Calculated properties

We ran HSE12 on the (100) surface of Eu2CN2Cl2 (C2/m) (14.2 Å film) and found that its largest spin moment on one atom is 6.875 μB.